Calculated properties

formula	space group	method	remark	formation energy [eV per atom]
Tl2SbBr	P-6m2	GGA-PBEsol	doubtful: it includes the strain energy of another functional's geometry	-0.2